DFT results

SCAN predicts that CsScSe2 (space group R3m) has an electron effective mass m* of 0.66 m₀. DFT-PBEsol predicts that Ag3 Hf1 K1 Se4 (space group #215) has an electron effective mass m* of 0.25 m₀. MGGAC gives S3 Se1 Te2 Zn6 (space group #156) an electron effective mass m* of 0.21 m₀. DFT-PBEsol predicts that Al1 N3 Sc2 (space group #47) (remark: doubtful: the gap is so narrow that the bands may be inverted) has an electron effective mass m* of 0.17 m₀. mBEEF gives Bi1 Na1 Se1 Te1 (space group #160) an electron effective mass m* of 0.18 m₀. DFT-PBEsol gives B2 O3 S3 Sn1 Zr1 (space group #1) an electron effective mass m* of 1.40 m₀. DFT-HSE06 predicts that As1 Cd1 Ga1 S1 (space group #160) has an electron effective mass m* of 0.08 m₀. vdW-DF-cx gives Al2 Au2 S2 Se1 Te1 (space group #1) an electron effective mass m* of 0.63 m₀. AK13 gives TaIrGe (space group F-43m) an electron effective mass m* of 0.29 m₀. DFT-PBEsol gives Rb1 Rh1 S2 (space group #166) an electron effective mass m* of 0.35 m₀. r2SCAN+D3(BJ) predicts that BaMgBiF (space group P4/nmm) has an electron effective mass m* of 0.34 m₀. optPBE-vdW gives Ca1 Cl1 In1 S1 (space group #160) an electron effective mass m* of 1.10 m₀.